DFT results

According to r2SCAN meta-GGA, IrCoSr3O6 (R-3c, No. 167) (remark: the magnetic order is undecided) has a magnetic moment per atom of 0.36 Bohr magnetons per atom.

At the HSE06 hybrid DFT level, PbLa2O (P4/nmm, No. 129) shows a magnetic moment per atom of 0.00 Bohr magnetons per atom.

At the r²SCAN+rVV10 level, SnCaAs (P4/nmm, No. 129) shows a magnetic moment per atom of 0.00 Bohr magnetons per atom.

According to r2SCAN meta-GGA, Rh2La2Ge (C2/c, No. 15) has a magnetic moment per atom of 0.00 Bohr magnetons per atom.